{"formula": "monoclinic Ag₂FeNpO₆", "sg": "C2/m", "xc": "HSE06", "sizes of the largest moments within atomic spheres (Fe) [μB]": 4.03}